Computed values

Crystal; Space group; Theory; Formation enthalpy [eV per atom]
ordered Hf0.5Ti0.5V2H4; I-4; r2SCAN; -0.33
Cd2MgPAs; P3m1; PET-OMat-S (machine-learned potential); -0.20